Si–Si dimer with HO– on the left atom and –CH3 on the right under +1.5% applied strain by Quantum ESPRESSO (PBE, equivalent core) => Si 2p shift of the left atom 0.88 eV, Si 2p shift of the right atom 0.22 eV
H3CO–Si–Si(O)–PH2 surface dimer under +1% strain by VASP (PBE, initial state) => Si 2p shift of the left atom 0.35 eV
H–Si(NH)–O–Si–H dimers at −1% strain by VASP (PBE, half hole) => Si 2p shift of the left atom 1.29 eV, Si 2p shift of the right atom 1.16 eV
H3C–Si–O–Si(O)–NH2 dimers by r²SCAN ΔSCF with a full core hole => Si 2p shift of the left atom 1.20 eV, Si 2p shift of the right atom 1.95 eV
HO–Si–CH2–Si(O)–CH3 dimers at +1.5% strain by VASP (PBE, initial state) => Si 2p shift of the left atom 0.10 eV, Si 2p shift of the right atom 0.16 eV
H3CO–Si–Si(O)–H surface dimer under +1% strain by Quantum ESPRESSO (PBE, equivalent core) => Si 2p shift of the left atom 0.66 eV, Si 2p shift of the right atom 0.50 eV
H2N–Si(NH)–Si–SH surface dimer under +1% strain by r²SCAN ΔSCF with a full core hole => Si 2p shift of the left atom 0.86 eV, Si 2p shift of the right atom 0.66 eV
H–Si–Si–F dimers at +1% strain by Quantum ESPRESSO (PBE, equivalent core) => Si 2p shift of the left atom 0.13 eV, Si 2p shift of the right atom 1.05 eV